Crystal  Space group  Case  Theory  Remark  Result
Cu3Au-type NaPb3  -  -  DFT-LDA  doubtful: the k-mesh, or the interpolation on it, may be too coarse  D(E) averaged from about 0.2 eV below to about 0.2 eV above E_F 0.500 states/eV per atom
ordered Ta0.5Nb0.5O2  #65  under an applied pressure of 4 GPa  GGA-PBE  -  D(E) averaged from about 0.2 eV below to about 0.2 eV above E_F 0.470 states/eV per atom
ordered Hf0.25Ti0.75N  #123  -1% (001) biaxial strain  GGA-PBE  -  D(E) averaged from about 0.2 eV below to about 0.2 eV above E_F 0.420 states/eV per atom; strain energy E_s 4.478 meV atom⁻¹; mean in-plane stress σ_∥ (positive = tensile) -6.694 GPa
ordered Hf0.5Ti0.5Si  #65  -  r²SCAN  -  D(E) averaged from about 0.2 eV below to about 0.2 eV above E_F 0.464 states/eV per atom
MgCuO2  Amm2  on the lattice of MgSnO2  DFT-LDA  -  D(E) averaged from about 0.2 eV below to about 0.2 eV above E_F 0.745 states/eV per atom; average band velocity magnitude at E_F 2.149 10⁵ m/s; maximum local spin moment 0.001 μB
Ni3TeP3Cl3  #146  -0.8% uniaxial deformation along [0001]  PBE+D3(BJ)  -  D(E) averaged from about 0.2 eV below to about 0.2 eV above E_F 0.644 states/eV per atom; strain energy E_s 0.131 meV atom⁻¹; uniaxial normal stress (compression negative) -0.245 GPa
PbBi5  P-62m  at 6 GPa  GGA-PBEsol  doubtful  D(E) averaged from about 0.2 eV below to about 0.2 eV above E_F 0.519 states/eV per atom
fcc Ir  -  -  GGA-PBE  -  D(E) averaged from about 0.2 eV below to about 0.2 eV above E_F 0.942 states/eV per atom; average band velocity magnitude at E_F 7.713 10⁵ m/s
BiTaSe4  -  2D form, uniaxial strain of -0.5% in the sheet plane, transverse to the shortest primitive vector  GGA-PBE  -  D(E) averaged from about 0.2 eV below to about 0.2 eV above E_F 0.308 states/eV per atom; strain energy E_s 0.224 meV atom⁻¹; σ_2D (uniaxial, tensile positive) -0.271 N/m
NiZnSb  #216  +1.5% uniaxial deformation along [111]  GGA-PBEsol  -  D(E) averaged from about 0.2 eV below to about 0.2 eV above E_F 0.373 states/eV per atom; average band velocity magnitude at E_F 8.387 10⁵ m/s; strain energy E_s 1.252 meV atom⁻¹; uniaxial normal stress (compression negative) 1.620 GPa
Pb2TiTaO6  #123  -  GGA-PBE  -  D(E) averaged from about 0.2 eV below to about 0.2 eV above E_F 0.317 states/eV per atom
LaInGa  #187  -  rSCAN  -  D(E) averaged from about 0.2 eV below to about 0.2 eV above E_F 0.487 states/eV per atom; average band velocity magnitude at E_F 5.453 10⁵ m/s